the formation of RuCl3* and AlCl* from RuCl4* and Al* on the Al/Ru-terminated RuAl (110) facet was studied in RPBE//rev-vdW-DF2, where its transition-state energy relative to the separately adsorbed reactants equals 0.80 eV. ZnSe (F-43m) with a substitutional phosphorus concentration of 1.4×10²¹ cm⁻³ (6.25% of the selenium sublattice) (neutral dopants in a periodic supercell, undoped r2SCAN lattice parameters, without SOC) was studied in r2SCAN (remark: not checked against measurements), where its hole–dopant scattering potential (rms matrix element × cell volume) for states 0.78 Å⁻¹ apart and 0.21 eV from the band edge equals 100 eV Å³.